Computed values

the aqueous cleavage of the B-N bond of B(OH)2-NHB(NH2)2 (a cluster model of boron nitride) by OH⁻, 3 further explicit waters, etchant at 1 mol/L, associative path | ωB97M-V/SMD//B3LYP-D4 (remark: this method missed its lab check) | Gibbs energy barrier at 25 °C (largest rise from the reactants or any minimum reached first) 62.3 kJ/mol | log10 of the Eyring rate per bond in s⁻¹ (25 °C, 1 mol/L of etchant) 1.9 | log10 of the second-order Eyring rate constant per bond in L mol⁻¹ s⁻¹ (25 °C, dilute limit) 1.9
4H-SiC(0001), with one OH on each top Si atom, gain peak (mostly the O-H stretch of hydrogen-bonded OH bonded to Si) in the infrared difference spectrum (after less before, reacting groups only, field normal to the surface, 20 cm-1 line width) of the step O-H* + SiMe3(NMe2) → O-SiMe3* + HNMe2, 1.0 nm² cell | r2SCAN+rVV10 (remark: not checked against measurements; an idealized termination; the product may have lower forms) | infrared intensity gained (per cell, as that of one line of the same height) 82 km/mol
gas-phase silylation Pt(CH3)2(cod) + Si2H6 → Pt(SiH3)(CH3)(cod) + SiH3CH3, cod: 1,5-cyclooctadiene | ωB97X-D3(BJ) | transition-state entropy at 298 K and 1 bar (relative to the separated reactants, singlet path, step 1 of 2) -191.1 J/(mol K) | zero-point contribution to the transition-state enthalpy (relative to the separated reactants, singlet path, step 1 of 2) 11.8 kJ/mol
freestanding (111)-oriented ZrO2 thin film 3 cation layers thick, cut from the ferroelectric orthorhombic Pca2_1 phase, polar axis c, with 4 H2O taken up on each face per 46 Å² cell | PBEsol on r2SCAN+rVV10 geometries (remark: not checked against measurements) | energy of the crystal that it was cut from relative to the bulk monoclinic (P21/c) phase 52.3 meV per cation
a-HfO2, reaction Hf-O + NH3 → Hf-NH2 + H-O of one molecule with one Hf-O bond, at one 1.92 Å bond picked for a low transition state and for a low product, with the attacked Hf bonded to 7 O, and the leaving O to 2 Hf at an angle of 113° to the bond | r2SCAN on r2SCAN+rVV10 geometries (remark: barely checked against measurements; a learned potential made the glass; other bonds change too; probably about 0.2 eV too low, to judge by coupled cluster on molecules; the search is unsure in glasses with a metal; the attacked bond doesn't fully break) | transition-state energy (relative to the free gas and the empty glass) 0.39 eV
Al(acac) adsorbed on Ru(10-15), acac: acetylacetonate | RPBE//rev-vdW-DF2 (remark: the same calculation in rev-vdW-DF2 missed its lab check) | formation energy (against Al(s), CH4(g), H2O(g) and H2(g)) 3.22 eV
diamond cubic Si, nearest-neighbor Ge_Si–Fe_i pair, charge +1, spin 3/2, about Cs symmetry, nucleus: Si with 4 Si at 2.36 to 2.43 Å and 1 Fe at 2.68 Å, 2.68 Å from the atom with the most spin | DD-PBE0 on HSE06 geometries | net spin on the atom (in its Voronoi cell) 0.025 electrons
the gas-phase dissociative ionization e⁻ + GeCl(OMe) → GeCl⁺ + OCH3 + 2 e⁻ | ωB97M-V//ωB97X-D3(BJ) (remark: not checked against measurements) | thermochemical threshold energy at 0 K 11.18 eV
inward diffusion of N at the Al-terminated γ-TiAl(110) surface, indices of the four-atom cell, 1.5 N atoms/nm², from its most stable site on the surface to that up to 2.15 Å deep | rev-vdW-DF2 (remark: not checked against measurements) | rate prefactor (300 °C) 7e+12 s⁻¹
homogeneous gas-phase reaction of the Ti(N(CH3)2)4 precursor with Si2H6 (silylated product Ti(N(CH3)2)3(SiH3), byproduct SiH3N(CH3)2) | PW6B95-D3(BJ)//ωB97X-D3(BJ) (remark: not checked against measurements) | reaction enthalpy at 298 K 27.6 kJ/mol
HfO2 on (001) silicon, O atom (bonded to 3 Hf at 2.03 to 2.11 Å; 2.6 Å from the defect's centre; 5.2 Å into the amorphous HfO2 from the interface) at an O vacancy (charge 0; 4.2 Å into the amorphous HfO2 from the interface) in a stack | PBEsol ΔSCF on HSE06 geometries (remark: atoms' shifts narrowly missed their lab check; one small model of the interface) | core-level O 1s binding-energy shift (relative to the mean line inside the amorphous HfO2 without the defect) 0.30 eV | initial-state part of the O 1s shift (relative to the mean line inside the amorphous HfO2 without the defect) 0.39 eV | final-state (screening) part of the O 1s shift (relative to the mean line inside the amorphous HfO2 without the defect) -0.09 eV
2H-MoS2 in P63/mmc, Pt on Mo's site, in the growth that favours it most, with chemical potentials relative to the elements of -1.33 eV for Pt and -2.97 eV for Mo | r2SCAN+rVV10 with HSE06 band edges (remark: not checked against measurements) | formation energy with Fermi level at valence band top (charge +1) 3.20 eV | formation energy with Fermi level at valence band top (charge 0) 3.37 eV | formation energy with Fermi level at valence band top (charge -1) 4.11 eV | formation energy with Fermi level at valence band top (charge -2) 5.46 eV | formation energy with Fermi level in mid gap 3.37 eV